Simulation summary

Compound; Theory; Shortest adsorbate-to-substrate C–Ir bond distance [Å]; Shortest adsorbate-to-substrate H–Ir bond distance [Å]; Longest C-C bond length in the adsorbate [Å]; C–H bond length in the adsorbate [Å]
cyclo-CH2CH2CH2CHCH2CH2CHCH adsorbed on Ir(211); rev-vdW-DF2; 2.11; 1.96; 1.54; 1.17